First-principles data

| Compound | System | Theory | Remark | Result |
|---|---|---|---|---|
| In_Si in NbSi2(10-12) (Si termination, depth 4.1 Å) | - | RPBE on rescaled rev-vdW-DF2 geometries | the same calculation in rev-vdW-DF2 missed its lab check on pure metals | substitution energy (In taken from gaseous InH3 minus 3/2 H2, Si returned to solid Si) 0.30 eV |
| B in place of one Ru atom in the top plane of the Al/Ru-terminated RuAl(110) surface | B relaxes off the site | BEEF-vdW on rescaled rev-vdW-DF2 geometries | the same calculation in rev-vdW-DF2 missed its lab check on pure metals | substitution energy (B taken from gaseous BH3 minus 3/2 H2, Ru returned to solid Ru) 0.09 eV; segregation energy (from the like site 4.2 Å deep, negative if this site is favored) -1.34 eV |
| chlorine incorporated at one Al lattice site 5.7 Å beneath the NiAl(100) surface (Al-terminated) | - | rev-vdW-DF2 | this method missed its lab check on pure metals; the clean slab may be magnetic | substitution energy (Cl taken from gaseous HCl minus ½ H2, Al returned to solid Al) 4.36 eV |
| substitutional Cl atom in the topmost atomic layer of the stepped Rh(211) surface | Cl displaced from the lattice site after relaxation | RPBE on rescaled rev-vdW-DF2 geometries | the same calculation in rev-vdW-DF2 missed its lab check on pure metals | substitution energy (Cl taken from gaseous HCl minus ½ H2, Rh returned to solid Rh) -0.75 eV; segregation energy (from the like site 4.5 Å deep, negative if this site is favored) -4.72 eV |
| Al in place of one Mo atom 4.6 Å below the Mo/Si-terminated tetragonal MoSi2(110) surface | - | rev-vdW-DF2 | this method missed its lab check on pure metals | substitution energy (Al taken from solid Al, Mo returned to solid Mo) 3.14 eV |
| Ga in place of one Mo atom 2.3 Å below the stepped Mo(321) surface | - | rev-vdW-DF2 | this method missed its lab check on pure metals | substitution energy (Ga taken from gaseous GaH3 minus 3/2 H2, Mo returned to solid Mo) -1.41 eV; segregation energy (from the like site 4.0 Å deep, negative if this site is favored) 0.11 eV |
| one chlorine atom incorporated substitutionally on the titanium sublattice 4.5 Å beneath the C49-TiSi2(021) surface terminated by silicon | axes a < c < b, Cl relaxes off the site | r²SCAN+rVV10 on rescaled rev-vdW-DF2 geometries | the same calculation in rev-vdW-DF2 missed its lab check on pure metals; the real surface would probably be partly covered by its own adatoms; a host atom moved far off its site | substitution energy (Cl taken from gaseous HCl minus ½ H2, Ti returned to solid Ti) 5.81 eV |
| Ru in place of one Al atom 1.1 Å below the Al-terminated Al3Ti(110) surface | - | rev-vdW-DF2 | this method missed its lab check on pure metals | substitution energy (Ru taken from solid Ru, Al returned to solid Al) 0.05 eV; segregation energy (from the like site 4.0 Å deep, negative if this site is favored) -0.76 eV |